[HSE06 at r2SCAN's lattice] tetragonal HfSiO4 (No. 141), (P_{Si}–Y_{Hf}) defect complex, 0 charge state, C_2v configuration: average distance between the defect P atom and 4 neighboring O atoms = 1.535 angstrom
[r2SCAN+rVV10] Ti_ad on free-standing ML 2H-WSe2 at 2% tensile biaxial strain (remark: not checked against measurements): binding energy of the free neutral atom to the sheet (positive if bound) = 2.66 eV
[HSE06 hybrid DFT] MgO, (F_{O}–V_{Mg}) defect complex, charge +1, spin 1, about Cs symmetry, nucleus: Mg with 6 O at 2.00 to 2.24 Å, 4.8 Å from the atom with the most spin (remark: HSE06, which gave the structure, may spread the hole too far): ²⁵Mg quadrupolar coupling constant CQ = 5.01 MHz, nuclear quadrupole coupling asymmetry η = 0.17, ∫(ρ↑ − ρ↓) dV over the atom's Voronoi cell = 0.006 electrons, PAW-sphere s spin population of the atom = -0.002 electrons, local p-channel spin population (PAW-sphere projection) = 0.001 electrons, d-projected spin magnetization within the atom's PAW sphere = 0.002 electrons
[ωB97X-D3(BJ)] product adduct Zr(N(CH3)2)3(HCOO)···HN(CH3)2 of the gas-phase protolysis of Zr(N(CH3)2)4 by HCOOH, S = 0: entropy difference ΔS vs. free reactants (298 K, 1 bar) = -187.0 J/(mol K), total Hirshfeld charge of the reactant 1 fragment = 0.15 e
[r2SCAN meta-GGA] cubic Ni3Si (No. 221), L1₂, sheared along [11-2] on (111), normal and other shear stresses relaxed (remark: past the first instability in r2SCAN): ε⊥ (normal to the slip plane) at shear strain γ = 7% = 0.3 %, ε⊥ (normal to the slip plane) at shear strain γ = 10.5% = 0.7 %, ε⊥ (normal to the slip plane) at shear strain γ = 14% = 1.1 %, ε⊥ (normal to the slip plane) at shear strain γ = 14.9% = 1.2 %, ε⊥ (normal to the slip plane) at shear strain γ = 15.8% = 1.3 %, ε⊥ (normal to the slip plane) at shear strain γ = 17.5% = 1.6 %
[rev-vdW-DF2] SiHCl2 adsorbed on Co/Si-terminated CoSi(100) precovered with 3.2 Me-amd per nm², 1.56 nm² cell, Me-amd: N,N'-dimethylacetamidinate (remark: the layer has a lower arrangement that the search missed): net Bader charge of the adsorbate = -0.40 e, adsorption-induced work function change = 0.55 eV, top harmonic vibrational frequency of the adsorbed species = 1996 cm^-1
[RPBE//r2SCAN+rVV10] Br-covered Si(001)-2×1, neutral S atom on Si's site, 2.36 nm² cell (remark: r2SCAN+rVV10 missed its lab check; includes a rearrangement of the surface; other bonds change too): energy of the atom in the outermost layer relative to the ninth layer = -0.12 eV
[HSE06 ΔSCF on r2SCAN+rVV10 geometries] bare rutile SnO2(110), surface O atom (bonded to H and 2 Sn; level with the adsorbate-free surface's top heavy atom) beside reacted hexafluoroacetylacetone (enol) (split into C5HF6O2 (on Sn) and H (on O)), coverage 0.78 per nm² (remark: its lab check passed, but had no case like this; other products may be lower): BE(O 1s) relative to E_vac of the surface prior to adsorption (single-line experimental calibration) = 538.68 eV, O 1s chemical shift referenced to the substrate's own O 1s line = 1.68 eV
[r2SCAN-D4/SMD//B3LYP-D4 with no outer waters] aqueous conversion of [Fe(C9H6NO)(H2O)4]²⁺ (octahedral, sextet, ligand bound by 1 phenolic O and 1 ring N) to [Fe(C9H6NO)(H2O)3]²⁺ (trigonal bipyramidal, sextet, ligand bound by 1 phenolic O and 1 ring N), balanced by liquid water; ligand, in any protonation state: 8-hydroxyquinolinate (remark: not checked against measurements; a ligand is largely a radical, so the oxidation state is only formal): standard Gibbs free energy change at 25 °C = 38.0 kJ mol⁻¹
[RPBE//rev-vdW-DF2] surface reaction Al(N(CH3)2)F(ads) → Al(N(CH3)2)(ads) + F(ads) on RuAl(110) with Al/Ru termination (remark: the top lies below the separated reactants or products): barrier height from the adsorbed reactant to the transition state = 0.70 eV
[DD-r2SCAN] alpha-quartz SiO2, (C_{Si}–Ge_{Si}) defect complex, total spin moment of 1 μB in the +1 charge state and 0 μB in the 0 charge state (remark: one vibration describes it poorly; the carrier changes its orbital on the way; from an extrapolated curve; such barriers missed their lab check, and real ones can be far lower): classical hole capture barrier at charge 0 from the configuration coordinate diagram = 0.00 eV
[r2SCAN+rVV10] Al(111) with no preadsorbed species, band of the C-C stretch of CH bonded to two C (the 2nd highest in wavenumber of 4 such; 2 modes per cell) at the reacting site after the step RuCp2 → Ru(C5H5)* + C5H5*, cell area 1.1 nm² (remark: not checked against measurements; the product may have lower forms): out-of-plane IR intensity per cell = 0.1 km/mol
[DFT (PBEsol)] orthorhombic NiSi (No. 62), added P atom, in a Si site, the original Si pushed off it (remark: not checked against measurements; a lower pair with a displaced host atom isn't counted): formation energy relative to the most stable P site in the extreme Ni-rich limit, where a native defect has zero formation energy = 3.64 eV, formation energy relative to the most stable P site in the extreme Si-rich limit, where a native defect has zero formation energy = 1.57 eV, formation energy relative to the most stable P site, at the midpoint of the chemical potential range = 2.60 eV
[LAK on r2SCAN geometries] amorphous InZnO_x (In/Zn = 1/1), In atom (bonded to 6 O; 2.64 Å from the defect) at interstitial H (charge +1; as a hydroxyl; nearest metals Zn at 2.5 Å, Zn at 2.6 Å, Zn at 2.6 Å, In at 2.6 Å and In at 2.8 Å) (remark: such values missed their lab check, which had only other elements; a learned potential made the glass): ¹¹⁵In nuclear quadrupole coupling constant (C_Q) = -266 MHz
[DD-r2SCAN] Ge, (C_{Ge}–C_{Ge}) defect complex, M_tot = 0 μ_B at q = -2, M_tot = 1 μ_B at q = -3, metastable state at q = -2 (remark: a lower electronic state was found; the pair isn't bound at some charges; such values missed their lab check): vertical photoionisation energy for electron release from charge state -3 = 0.25 eV, Eem for hole capture at q = -3 (vertical, if radiative) = 0.45 eV, vertical optical ionization energy, hole to the valence band, initial charge state -2 = 0.69 eV
[LC-ωPBE-D3(BJ)/SMD//B3LYP-D4] the aqueous cleavage of the Si-O bond of SiF3-OGa(OH)2(H2O) (a cluster model of a silicate of Ga) by HF2⁻, 3 further explicit waters, etchant at 1 mol/L, associative path (remark: this method missed its lab check; the metal has fewer neighbors than in many solids, so may react far more easily than its film; the metal may hold too few waters; forms with a further bridge, which can be much lower, were left out): free energy of activation ΔG_act (25 °C, max. rise from reactants or any prior minimum) = 49.6 kJ mol⁻¹, log10(k_Eyring/s⁻¹) per bond at 25 °C with 1 mol/L etchant = 4.1